Computed values

We ran SCAN on Ga6P3Sb2As in Pm, #6 (remark: doubtful: it includes the strain energy of another functional's geometry) and found that its excess enthalpy over a mechanical mixture of Pm Ga2PAs and Pm Ga2PSb is 15.45 meV/atom.